DFT results

Crystal & Symmetry & System & Method & Remark & Result \\
\hline
In2S2Te & R3m & - & rev-vdW-DF2 & - & density of states within about 0.2 eV of the Fermi energy 0.281 states/eV per atom \\
W$_2$Ir$_4$CuNi & P4/nmm, tetragonal & - & MACE-MPA-0 (machine-learned potential) & - & average volume per atom 14.1 Å^3/atom \\
Pb6Zn4Se4TeS5 & Pm & - & HSE06 & - & calculated electronic band gap 1.22 eV \\
MgHg$_2$S$_3$ & Cc, monoclinic & - & HSE06 & - & smallest first-neighbour distance of sulfur 2.450 Å; largest S–ligand distance in the first coordination shell 2.568 Å \\
Ga$_5$Al$_3$Sb$_6$As$_2$ & Cm, monoclinic & - & r2SCAN & doubtful & conduction-band effective mass 0.06 m_0 \\
TiSi & Cmmm, orthorhombic & ε_[001] = +0.5%, uniaxial & MACE-MPA-0 (machine-learned potential) & - & ΔE vs. the undeformed cell 0.132 meV per atom; applied uniaxial stress (σ > 0 for tension) 0.580 GPa \\
KCN & R3m, rhombohedral & external pressure of 5 GPa & HSE06 & - & conduction-band effective mass 0.77 m_0 \\
Ag2CdSiS2Se2 & C2 & -0.8% uniaxial strain along [010] & r2SCAN & - & conduction-band effective mass 0.17 m_0 \\